Calculated properties

Compound & Space group & System & Functional & Remark & Result \\
\hline
amorphous HfO$_{2}$/amorphous InGaZnO$_{4}$ heterostructure & - & O atom (bonded to 3 In at 2.07 to 2.18 Å; 2.2 Å from the defect's centre; 4.3 Å into the amorphous InGaZnO4 from the interface) at an O vacancy (charge +2; 5.2 Å into the amorphous InGaZnO4 from the interface) in a stack & HSE06 ΔSCF & atoms' shifts narrowly missed their lab check; one small model of the interface; includes a wider rearrangement of the stack; atoms move off their sites & oxygen 1s binding energy minus its average over the interior of the amorphous InGaZnO$_{4}$ lacking the defect -0.24 eV \\
bixbyite In2O3 & Ia-3 & Fe on In's site, in its lowest form at each charge & DFT-HSE06 & not checked against measurements & V$_{rel}$ (q = +1, E$_{F}$ = VBM) -7.7 Å³; defect relaxation volume in charge state +1 at E$_{F}$ = E$_{CBM}$ -1.8 Å³ \\
gaseous RuMeCl3 & - & name: trichloro(methyl)ruthenium & ωB97M-V//ωB97X-D3(BJ) & a ground state's spin is unsure & Ru 4d contribution to the orbital from which the electron is removed in vertical ionisation 65 %; Cl 3p contribution to the orbital from which the electron is removed in vertical ionisation 32 %; root-mean-square radius of the orbital emptied on vertical ionisation 1.6 Å \\
HZO & Pc & defect pair of a C atom occupying an O lattice site and a H interstitial defect, ordered alloy, ground-state structure in each charge state & DFT-r2SCAN & not checked against measurements & V$_{rel}$ (q = -1, E$_{F}$ = VBM) 7.4 Å³; defect relaxation volume in charge state -1 at E$_{F}$ = E$_{CBM}$ 5.3 Å³; dE_f/dε_∥ ((001) biaxial strain, tension positive, charge state -1, E$_{F}$ = E$_{VBM}$) -99 meV/%; formation energy strain slope, uniaxial tension ∥ [100], q = -1, E$_{F}$ − E$_{VBM}$ = 0 -17 meV/% \\
gas-phase reaction Hf(NMe2)2(OH)2 → Hf(NMe2)(OH)2 + NMe2 & - & - & r2SCAN-D4//PBE0-D3(BJ) & not checked against measurements & BDE at 298 K 347.9 kJ/mol \\
gaseous WO2S & - & name: dioxosulfidotungsten & ωB97X-D3(BJ) & - & ZPE correction 0.212 eV \\
Mo(C6H6)2 adsorbed on bare Co(0001) & - & coverage 1.19 per nm², intact & rev-vdW-DF2 & partly dissociated, with a bond stretched by over 18% & shortest adsorbate–surface Mo–Co distance 2.49 Å \\
hydroxylated monoclinic HfO$_{2}$(001) (bridging OH density 7.6 nm⁻²) & - & band of the Hf-Cl stretch of Cl bonded to Hf (2 modes per cell) at the reacting site after the step O-H* + HfCl4 → O-HfCl3* + HCl, 1.1 nm² surface cell & r2SCAN+rVV10 & such values missed their lab check in r2SCAN+rVV10; the product may have lower forms & harmonic freq. (intensity-weighted avg.) 329 cm^-1; harmonic freq. (deuterated, H → D) 328 cm^-1 \\